DFT results

| Compound | Symmetry | System | Theory | Remark | Result |
|---|---|---|---|---|---|
| Cu2NCl | C2 | - | PBE+D3 | doubtful | N(E) within ~0.2 eV of EF 0.193 states/eV per atom |
| ordered In₀.₇₅Ga₀.₂₅ | Cmmm | biaxially strained by -4.5% in the (100) plane, cell otherwise fixed | DFT-PBEsol | - | N(E) within ~0.2 eV of EF 0.393 states/eV per atom; average in-plane stress (tensile positive) -6.371 GPa |
| W₅Co | Cmmm | - | DFT (LDA) | - | N(E) within ~0.2 eV of EF 0.968 states/eV per atom; DOS spin polarization near EF -17.80 %; maximum atom-resolved spin moment 1.032 μB |
| Co₂In | P6₃/mmc | at 16 GPa | PW91 | - | N(E) within ~0.2 eV of EF 1.645 states/eV per atom; DOS spin polarization near EF -66.24 %; maximum atom-resolved spin moment 1.273 μB |